{"compound": "2H beta-gallium selenide", "system": "Si_Ga center, (0001)-oriented, in-plane biaxial strain of -0.8%, 1 of 16 sites doped", "method": "PBE+D3(BJ)", "substitution energy [eV]": 1.6}
{"compound": "rutile titanium dioxide (110) surface", "space_group": "No. 136", "system": "slab thickness = 13.0 Å", "measured": "bulk TiO2 (rutile, P42/mnm): smallest direct gap 3.2 eV", "method": "PBE0+D3(BJ)-ATM", "computed smallest direct gap [eV]": 4.427}
{"compound": "orthorhombic Si₄TiW", "space_group": "No. 22", "method": "vdW-DF2", "remark": "doubtful: it includes the strain energy of another functional's geometry", "energy of formation [eV per atom]": 0.0}
{"compound": "monoclinic GeMoSi₇W₃", "space_group": "No. 6", "system": "neutral V_Si center (site 6 of 7), cell size N_atoms = 24", "method": "GGA-PBEsol", "density of states within about 0.4 eV of the Fermi level [states/eV per atom]": 0.380}
{"compound": "trigonal Au₂Cu (0001) surface", "space_group": "No. 164", "system": "slab thickness = 13.4 Å", "method": "r²SCAN", "computed band gap [eV]": 0.0}
{"compound": "In5P2As3", "space_group": "R3m", "method": "PET-MAD-S 1.6+D3(BJ) (machine-learned potential)", "shear modulus (Hill average) [GPa]": 25.90, "Young's modulus (Hill average) [GPa]": 68.12, "elastic constant C11 [GPa]": 102.2, "elastic constant C12 [GPa]": 43.87, "elastic constant C13 [GPa]": 37.55, "elastic constant C33 [GPa]": 110.5}
{"compound": "barium orthostannate", "system": "(001)-oriented film, approx. thickness 13 Å, Sr instead of the outermost Ba", "method": "LDA", "ionization potential [eV]": 4.9}
{"compound": "rhombohedral Ag₂BaGa", "space_group": "No. 166", "method": "GGA-PBEsol", "volume [Å³ per atom]": 26}